Q: What does r2SCAN give for Ge1 Na1 S7 Sm3 (P6$_{3}$) (at a temperature of 600 K)?
A: The lattice thermal conductivity within one 100 nm grain (a) is 0.86 W/(m K), the lattice thermal conductivity within one 100 nm grain (b) is 0.86 W/(m K) and the lattice thermal conductivity within one 100 nm grain (c) is 1.2 W/(m K).

Q: What does r2SCAN+U give for Co1 F6 Mg1 (R$\bar{3}$) (at a temperature of 600 K)?
A: The lattice thermal conductivity within one 100 nm grain (a) is 3.2 W/(m K), the lattice thermal conductivity within one 100 nm grain (b) is 3.2 W/(m K) and the lattice thermal conductivity within one 100 nm grain (c) is 4.2 W/(m K).

Q: What does r2SCAN+U give for Ca2 Co3 O8 (P$\bar{1}$) (at a temperature of 300 K)?
A: The lattice thermal conductivity within one 100 nm grain (a) is 12 W/(m K), the lattice thermal conductivity within one 100 nm grain (b) is 12 W/(m K) and the lattice thermal conductivity within one 100 nm grain (c) is 8.2 W/(m K).

Task: estimate the r2SCAN result for Na1 O6 Os1 Pr2 (P2$_{1}$/c) (at a temperature of 300 K).
Answer: lattice thermal conductivity within one 100 nm grain (a) 2.6 W/(m K), lattice thermal conductivity within one 100 nm grain (b) 2.6 W/(m K) and lattice thermal conductivity within one 100 nm grain (c) 2.3 W/(m K)

Q: What does r2SCAN give for Ba3Sc2O6 (I4/mmm) (at 300 K)?
A: The lattice thermal conductivity within one 100 nm grain (a) is 4.0 W/(m K), the lattice thermal conductivity within one 100 nm grain (b) is 4.0 W/(m K) and the lattice thermal conductivity within one 100 nm grain (c) is 2.1 W/(m K).

Q: What does r2SCAN give for La2 O4 Zn1 (Pnma) (at a temperature of 600 K)?
A: The lattice thermal conductivity within one 100 nm grain (a) is 1.6 W/(m K), the lattice thermal conductivity within one 100 nm grain (b) is 1.9 W/(m K) and the lattice thermal conductivity within one 100 nm grain (c) is 1.2 W/(m K).

Q: What does r2SCAN give for O6 Rh1 Sc1 Sr3 (R$\bar{3}$c) (at a temperature of 300 K)?
A: The lattice thermal conductivity within one 100 nm grain (a) is 3.9 W/(m K), the lattice thermal conductivity within one 100 nm grain (b) is 3.9 W/(m K) and the lattice thermal conductivity within one 100 nm grain (c) is 7.8 W/(m K).

Q: What does r2SCAN give for triclinic gadolinium disilicate (at a temperature of 300 K)?
A: The lattice thermal conductivity within one 100 nm grain (a) is 1.6 W/(m K), the lattice thermal conductivity within one 100 nm grain (b) is 1.7 W/(m K) and the lattice thermal conductivity within one 100 nm grain (c) is 1.3 W/(m K).